Calculated properties

Formula, Space group, Method, Result
(010)-oriented monoclinic WMgO₄ surface, -, r2SCAN+rVV10, ionization potential (IP) 7.3 eV
Ga₄CdAs₄S, R3m, HSE06+D3, magnetic moment per atom 0.0 Bohr magnetons per atom